First-principles data

| Formula | Space group | Case | Method | Remark | Result |
|---|---|---|---|---|---|
| NaCsGeCl6 | F-43m | -0.8% biaxial strain in the (110) plane | DFT-PBEsol | - | calculated smallest valence-to-conduction band gap at the same k-point 1.456 eV |
| tetragonal Ni3Cu | I4/mmm, no. 139 | - | PET-OMat-S (machine-learned potential) | - | atomic volume 11.0 Å^3/atom |
| trigonal GaBNP | P3m1, no. 156 | - | PBE0 | - | calculated bandgap energy 2.16 eV |
| trigonal SnO2 | P3221, no. 154 | - | DFT-PBEsol | doubtful | hole effective mass mh* harmonically averaged over directions 3.905 m_0 |